an NbOI2-type monolayer of NbOCl2, in a form with no polar shift, on the polar form's lattice; r2SCAN+rVV10 (remark: not checked against measurements); energy relative to the polar phase 36.99 meV per 8-atom cell